Computed values

We ran GGA-PBEsol on the Si_Cu[0] defect in Cu₂HgSiS₂Se₂ (C2) (32-atom supercell, referenced to the pure elements) and found that its formation energy is 2.16 eV.

We ran r2SCAN+rVV10 on the V_S[0] defect in Cs₂CoS₂F (P-3m1) (24-atom host supercell) (remark: doubtful) and found that its net spin moment of the cell is 2 μB and its largest spin moment on one atom is 0.752 μB.

When the Cl_C defect in Ti₃AlC (R-3m) (1-in-7 replacement) is calculated with GGA-PBEsol, the density of states within about 0.4 eV of the Fermi level is 0.836 states/eV per atom.

When YPdZn (P-62m) is calculated with GGA-PBEsol, the density of states within about 0.4 eV of the Fermi level is 0.649 states/eV per atom.

When a NdY₃S₆(010) slab (P2₁/m) (3.9 Å thick film) is calculated with MACE-MPA-0 (machine-learned potential), the surface energy is 0.43 J/m².

When Ti₃Ir₃SiGe₂ (P-62m) is calculated with MS-PBEl (remark: doubtful: it includes the strain energy of another functional's geometry), the formation energy is -0.87 eV per atom.

We ran HSE on the Er_Bi defect in rhombohedral BiAlO₃ (1-in-8 replacement) (remark: doubtful) and found that its theoretical widest gap near the Fermi level is 4.200 eV.

When Zr₄GaSi (I422) is calculated with WC (remark: doubtful: it includes the strain energy of another functional's geometry), the formation energy is -0.66 eV per atom.

When the (100) surface of PdCu8 (I4/mmm) (15.3 Å film) is calculated with HSE (remark: doubtful), the density of states within about 0.2 eV of the Fermi level is 0.273 states/eV per atom.

We ran WC on the (010) surface of Ni3AgSn3 (Cm) (4.1 Å film) and found that its density of states within about 0.2 eV of the Fermi level is 0.867 states/eV per atom.

We ran MACE-MPA-0 (machine-learned potential) on L12 Pt₃Al and found that its volume is 15.1 Å³ per atom.

We ran GGA-PBEsol on a rubidium uranate(100) slab (I4/mmm) (8.7 Å thick film) and found that its ionization energy is 3.67 eV.

When a neutral La interstitial in SrLa2Bi9 (P4/mmm) (24-atom cell, from the pure elements) is calculated with r2SCAN+SOC (remark: doubtful: it includes the strain energy of another functional's geometry), the formation energy is 0.04 eV.

We ran GGA-PBEsol on InAlBP3 (P3m1) and found that its bulk modulus is 87 GPa.

We ran rMS-RPBEl on the (100) surface of Ti2PtAl3 (Cmmm) (9.5 Å film) and found that its density of states within about 0.2 eV of the Fermi level is 0.632 states/eV per atom.

We ran PET-OMat-S (machine-learned potential) on the V_Ti[0] defect (site 6 of 6) in Ti₆RuCu₅ (P4mm) (48-atom supercell, referenced to the pure elements) and found that its formation energy is 2.40 eV.

When Te substituting for Nb in ferroelectric LiNbO3 (R3c) (12.5% Te) is calculated with DD-RSH-CAM (remark: doubtful: the run may have ended in a false, metastable or unconverged electronic or spin state), the theoretical widest gap near the Fermi level is 3.220 eV, the theoretical gap between filled and empty levels is 0.000 eV, the net spin moment of the cell is 0.000 μB and the largest spin moment on one atom is 0.000 μB. Measurements on undoped LiNbO3 (R3c) find an optical gap of 3.78 eV.

We ran r2SCAN+rVV10 on YAu3 (Pmmn) and found that its theoretical band gap is 0.00 eV.

When a MgCrF₆(11-20) slab (P312) (9.6 Å thick film) is calculated with GGA-PBEsol, the work function is 8.18 eV.

When a CaLa₂Pd(001) slab (Pnma) (9.6 Å thick film) is calculated with r²SCAN, the mean distance to the nearest neighbour is 2.903 Å, the distance between the film's outermost nuclei is 7.828 Å and the shortest distance between two atoms is 2.754 Å.

When CoCu (P3m1) is calculated with LDA, the density of states within about 0.4 eV of the Fermi level is 0.918 states/eV per atom, the spin polarisation near the Fermi level is -42.81 % and the largest spin moment on one atom is 1.483 μB.

We ran HISS on an Au₉Sn(100) slab (C2/m) (18.6 Å thick film) and found that its density of states within about 0.2 eV of the Fermi level is 0.235 states/eV per atom.

When the (100) surface of Ag2AlBSe4 (I-4) (14.4 Å film) is calculated with mBEEF, the ionization energy is 5.93 eV.

When a vanadium dopant on a Nb site (site 1 of 2) in Hf₂ZrNb₂S₁₀ (P3m1) (1-in-6 replacement) is calculated with r²SCAN (remark: doubtful: it includes the strain energy of another functional's geometry), the substitution energy is 0.07 eV.

We ran LDA on an AlB₂PAs₂(100) slab (Imm2) (3.5 Å thick film) and found that its ionization energy is 5.70 eV.

We ran r²SCAN on the V_As[0] defect (site 5 of 6) in Ga₆AlAs₆Sb (R3m) (42-atom supercell, referenced to the pure elements) and found that its formation energy is 3.69 eV.

When a HoTl₃(111) slab (Pm-3m) (5.4 Å thick film) is calculated with r²SCAN, the largest spin moment on one atom is 3.382 μB.

We ran optB88-vdW on the In_Si defect in Sc₃Zn₄Si₂ (P31m) (1-in-6 replacement) and found that its density of states within about 0.4 eV of the Fermi level is 0.359 states/eV per atom.

When the S_P defect in Mg₂Sn₂PAs₃ (C2) (1-in-4 replacement) is calculated with r2SCAN+SOC (remark: doubtful: it includes the strain energy of another functional's geometry), the substitution energy is -0.23 eV.

We ran LDA on PdNi5 (P-3m1) and found that its magnetic moment is 0.57 μB per atom.

We ran PET-OMat-S (machine-learned potential) on the V_Ni[0] defect in MgPt₂Ni (P4/mmm) (32-atom supercell, referenced to the pure elements) and found that its formation energy is 0.95 eV.

When the V_O[0] defect (next to 2 Ga and 1 W) in Ga₂MnWO₈ (Cmmm) (24-atom host supercell) is calculated with SOGGA11-X (remark: doubtful: the run may have ended in a false, metastable or unconverged electronic or spin state), the theoretical widest gap near the Fermi level is 4.917 eV, the theoretical gap between filled and empty levels is 4.917 eV, the net spin moment of the cell is 4 μB and the largest spin moment on one atom is 1.935 μB.